When Sb$_{2}$AsS$_{2}$ (C2/m, No. 12) is calculated with r2SCAN+rVV10, the E$_{f}$ is -0.23 eV/atom.

We ran anisotropic Eliashberg theory in PBEsol on Hf2GaC (P63/mmc) and found that its anisotropic Eliashberg T$_{c}$ is 0.0 K.